Simulation summary

transition-state theory on optB88-vdW//r2SCAN+rVV10 run on clean Cu(100), HfCl4 adsorbed on a full inhibitor layer of butanethiol (bound by BuSH → C4H9S* + ½ H2; 5.9 per nm²), less one molecule per cell,, supercell area 1.01 nm², p_gas = 10 Pa (remark: not checked against measurements; the adsorbed precursor has a lower state, perhaps behind a barrier; the reference layer relaxed to a lower form; with estimated vibrations) finished: log10 θeq of the intact molecule at 250 °C, neglecting reactions = -7.8
transition-state theory on optB88-vdW//r2SCAN+rVV10 run on bare TiN(100) surface, tricarbonyl(trimethylenemethane)ruthenium adsorbed on a full inhibitor layer of butylsilane (bound by SiH3(nBu) → SiC4H11* + ½ H2; 5.6 per nm²), less one molecule per cell,, supercell area 1.78 nm², p_gas = 10 Pa (remark: not checked against measurements; with estimated vibrations) finished: log10 θeq of the intact molecule at 250 °C, neglecting reactions = -7.6
transition-state theory on rev-vdW-DF2//r2SCAN+rVV10 run on amorphous SiO2 surface bearing 4.1 OH groups per nm², trihydrido(trimethylamine)aluminium adsorbed on a full inhibitor layer of (dimethylamino)trimethylsilane (bound by SiMe3(NMe2) + H* → SiC3H9* + C2H7N; 2.8 per nm²), supercell area 1.45 nm², p_gas = 10 Pa (remark: not checked against measurements; one patch of a glass that a learned potential made; the slab has a lower form; with estimated vibrations) finished: log10 θeq of the intact molecule at 250 °C, neglecting reactions = -9.3
transition-state theory on rev-vdW-DF2//r2SCAN+rVV10 run on amorphous HfO2 with 6.7 OH per nm², carrying the product of Mo(cht)(CO)3 → Mo(cht)(CO)2* + CO, H2 adsorbed, 1.19 nm² cell, gas at 10 Pa (remark: not checked against measurements; one patch of a glass that a learned potential made; the precursor's own reaction is doubtful; the reference surface relaxed to a lower form) finished: log10 θeq of the intact molecule at 250 °C, neglecting reactions = -8.0